According to WC, neutral V$_{As}$ (next to 1 Ga and 3 In) in ordered In$_{0.8}$Ga$_{0.2}$As in Cm (30 atoms per supercell, pure elements as reference) (remark: doubtful: it includes the strain energy of another functional's geometry) has an E$_{f}$ of 2.74 eV.
At the r2SCAN+rVV10 level, neutral W$_{i}$ in TaWTe$_{4}$ in P$\bar{6}$m2 (24 atoms per supercell, pure elements as reference) (remark: doubtful: it includes the strain energy of another functional's geometry) shows an E$_{f}$ of 2.60 eV.
At the GGA-PBE level, neutral V$_{Cu}$ in SrCaCu$_{2}$O$_{4}$ in P4/mmm (32 atoms per supercell, pure elements as reference) shows an E$_{f}$ of 1.20 eV.
At the GGA-PBEsol level, neutral V$_{Sb}$ in Co$_{2}$Sb in P4/nmm (Co-rich limit, 24-atom supercell) shows an E$_{f}$ of 2.96 eV.